{"compound": "GaAs (gallium monoarsenide)", "system": "P_Ga", "method": "HSE06 hybrid DFT", "zero phonon line (electron capture at charge +2) [eV]": 0.69}
{"compound": "Pd2Al", "space_group": "Pnma, #62", "system": "r2SCAN structure, axes b < a < c", "method": "r2SCAN + Boltzmann transport with a constant relaxation time", "remark": "this method missed its lab check on Hall coefficients for a constant mean free path; the mean Hall coefficient's sign depends on the scattering that is assumed", "ordinary weak-field Hall coefficient at 295 K (negative if electron-like) (field along a) [×10⁻¹⁰ m³/C]": 1.84, "ordinary weak-field Hall coefficient at 295 K (negative if electron-like) (field along b) [×10⁻¹⁰ m³/C]": -0.340, "ordinary weak-field Hall coefficient at 295 K (negative if electron-like) (field along c) [×10⁻¹⁰ m³/C]": 1.97, "ordinary weak-field Hall coefficient at 295 K (negative if electron-like) (averaged over directions) [×10⁻¹⁰ m³/C]": 1.16}
{"compound": "(010)-oriented monoclinic ZrO2 between two (001)-oriented TiN electrodes with O added at an areal density of 5.5 nm⁻²", "system": "added O atom (bonded to 6 Ti at 2.16 to 2.27 Å; 4.3 Å into the electrode from the electrode's outer plane) at O on N's site (4.3 Å into the electrode from the electrode's outer plane) in a stack", "method": "r2SCAN ΔSCF", "remark": "atoms' shifts narrowly missed their lab check; one small model of the interface; the shift's zero is unsure by a few tenths of an eV; includes this model's interface dipole", "core-level O 1s binding-energy shift (relative to the mean line 3 to 5.5 Å from the metal in the monoclinic ZrO2(010) without the defect) [eV]": 0.80}
{"compound": "WC (tungsten monocarbide)", "space_group": "P-6m2, #187", "system": "vacancy-assisted Co migration, on W's site, paired with a vacancy of W", "method": "PBEsol on r2SCAN geometries", "magnetic moment of Co (at the transition state) [μB]": 0.0}
{"compound": "Si (elemental silicon)", "system": "B_Si, in the growth that favours it most, with chemical potentials relative to the elements of -0.06 eV for B and 0 eV for Si", "method": "r2SCAN with HSE06 band edges", "remark": "not checked against measurements", "formation energy with Fermi level at valence band top (charge -1) [eV]": 1.34, "formation energy with Fermi level in mid gap [eV]": 0.77}
{"compound": "hydroxylated (-111) face of monoclinic-phase HfO2 with singly coordinated OH at 2.3 nm⁻² and bridging OH at 2.3 nm⁻²", "system": "band of the bend of NH bonded to C and Hf (mixed with the bend of CH bonded to two C; C-C stretch of CH bonded to two C; the higher in wavenumber of 2 such; one mode per cell) at the reacting site after the step OH* + aniline → NHPh* + H2O, 1.3 nm² cell", "method": "DFT (PBEsol)", "remark": "such values missed their lab check in r2SCAN+rVV10; the product may have lower forms", "harmonic wavenumber [cm-1]": 1170}
{"compound": "the gas-phase dissociation GaOF → GaF + O", "method": "PBE0-D3(BJ)//ωB97X-D3(BJ)", "remark": "not checked against measurements", "bond dissociation energy at 0 K [eV]": 2.70}
{"compound": "alpha-quartz silicon(IV) oxide", "space_group": "P3_221, #154", "system": "V_O-C_Si associate, charge -1, spin 1/2, about C1 symmetry, nucleus: Si with 4 O at 1.60 to 1.64 Å, 2.78 Å from the atom with the most spin", "method": "HSE06 hybrid DFT", "remark": "the isotropic part lacks core polarization", "isotropic ²⁹Si hyperfine coupling a [MHz]": -58.3, "axial ²⁹Si hyperfine coupling b (A∥ = a + 2b) [MHz]": -3.57}
{"compound": "aqueous [Ca(NH3)(H2O)7]²⁺", "system": "square antiprismatic, singlet", "method": "B3LYP-D4/C-PCM with 12 explicit outer waters", "mean bond length from Ca to ammonia [Å]": 2.560, "mean bond length from Ca to water [Å]": 2.521, "number of hydrogen bonds donated to the outer waters": 13, "number of hydrogen bonds accepted from the outer waters": 4}
{"compound": "bare Cu(111) surface", "system": "tricarbonyl(trimethylenemethane)ruthenium adsorbed on a full inhibitor layer of benzenethiol (bound by PhSH → C6H5S* + ½ H2; 5.4 per nm²), less one molecule per cell,, 1.48 nm² cell, gas at 10 Pa", "method": "transition-state theory on rev-vdW-DF2//r2SCAN+rVV10", "remark": "not checked against measurements; with estimated vibrations", "log10 of the equilibrium fractional coverage by the intact molecule, ignoring reactions (250 °C)": -11.0}
{"compound": "SiH4/Ge(111):H, with each top-layer Ge bonded to a single H", "system": "coverage 0.80 per nm², intact", "method": "ωB97M-V//r2SCAN+rVV10", "remark": "not checked against measurements", "adsorption energy (negative if bound) [eV]": -0.19}
{"compound": "unpassivated clean GaN(11-20) surface", "system": "reaction Ge (adatom) + Ga (top layer) → Ge (top layer) + Ga (adatom) (an adatom's exchange into the top layer), 1.14 nm² cell", "method": "transition-state theory on rev-vdW-DF2//r2SCAN+rVV10", "remark": "not checked against measurements", "log10 of the rate constant of crossing the barrier in s⁻¹ (700 °C)": 7.7, "log10 of the rate constant of crossing the barrier in s⁻¹ (900 °C)": 8.6, "log10 of the rate constant of crossing the barrier in s⁻¹ (1100 °C)": 9.3}
{"compound": "rock-salt GaN doped with 25 at.% Sc (cation basis)", "system": "stress-free, one quasi-random Ga36Sc12N48 cell", "method": "HSE06 on r2SCAN+rVV10 geometries", "remark": "not checked against measurements", "highest filled level relative to the wurtzite phase's (aligned at the anions) [eV]": 0.56, "lowest empty level relative to the wurtzite phase's (aligned at the anions) [eV]": -0.38}
{"compound": "amorphous In-Ga-Zn oxide (In:Ga:Zn = 2:2:1)", "system": "In atom (neighbours O at 2.07, 2.15, 2.15, 2.27, 2.29 and 2.31 Å; nearest metal Zn at 3.17 Å), defect-free, quenched sample 5", "method": "HSE06 ΔSCF on r2SCAN geometries", "remark": "not checked against measurements; a learned potential made the glass", "core-level In 3d binding-energy shift (relative to its element's mean in the defect-free film) [eV]": -0.24}
{"compound": "bixbyite diindium trioxide", "system": "Cu_In, charge +1, spin 3/2, on the In site with 6 O at a mean 2.18 Å, about C1 symmetry, nucleus: O with 1 Cu at 2.02 Å and 2 In at 2.26 to 2.37 Å, 2.02 Å from the atom with the most spin", "method": "HSE06 hybrid DFT", "remark": "the ground state is unsure", "principal ¹⁷O hyperfine value (smallest in size) [MHz]": -1.68, "principal ¹⁷O hyperfine value (middle in size) [MHz]": 17.5, "principal ¹⁷O hyperfine value (largest in size) [MHz]": -99.0, "core-polarization part of the isotropic ¹⁷O hyperfine coupling [MHz]": 38.7}
{"compound": "GaP (gallium monophosphide)", "system": "Si_Ga, charge +1", "method": "r2SCAN meta-GGA", "displacement of Si from the lattice site [Å]": 0.00}